Simulation summary

| Crystal | Space group | Case | Functional | Calculated min. direct gap [eV] | experimental value |
|---|---|---|---|---|---|
| Al$_5$P$_4$Sb | #8 | (010) facet, 4.0 Å thick film | DFT-PBEsol | 2.048 | - |
| Cs$_2$In$_2$As$_2$O | #12 | - | DFT-PBEsol | 0.979 | - |
| PdSnS$_4$ | #10 | nanosheet, 1L nanosheet | HSE06+D3 | 1.899 | - |
| Br3NaSn | Cmc2_1 | ultrathin sheet, 1 layer thick | DFT-HSE06 | 3.331 | - |
| TaSe2H | R3m | sheet, 1 layer | rev-vdW-DF2 | 2.458 | - |
| YScInN$_3$ | #59 | (010) facet, 11.8 Å thick film | HISS | 3.080 | - |
| GaSe (gallium selenide) | #12 | - | HSE06+D3(BJ) | 2.162 | GaSe (phase not stated): smallest direct gap = 2.11 eV (77 K, at zone centre, electroreflectance) |
| Na$_3$BrI$_2$ | #139 | (110) facet, 15.7 Å thick film | r2SCAN-L | 4.354 | - |
| InAl$_3$PAs$_3$ | #156 | (11$\bar{2}$0) facet, 6.1 Å thick film | HISS | 1.909 | - |
| LiN$_3$ (lithium azide) | #166 | - | GW (G0W0@r2SCAN) | 7.611 | - |
| Rb2AsOF5 | I4mm | - | N12 | 3.677 | - |
| SnGe3 | Pmm2 | (110) surface, 10.6 Å film, hydrogen-capped | r2SCAN+SOC | 1.126 | - |